Computed values

a-InGaZnO<sub>4</sub> (cooling rate 3 K/ps), O atom (bonded to 1 In, 1 Ga and 2 Zn; 2.92 Å from the defect) at interstitial H (charge -1; as a hydroxyl; nearest metals Ga at 2.4 Å, Ga at 2.4 Å, Zn at 2.5 Å, In at 3.1 Å and In at 3.2 Å) by HSE06 on r²SCAN geometries (remark: such values missed their lab check; a learned potential made the glass; metals trap two of the electrons, and in HSE06 such forms are almost never as stable as charge +1; includes a lasting rearrangement of the glass) → C_Q(¹⁷O) -2.77 MHz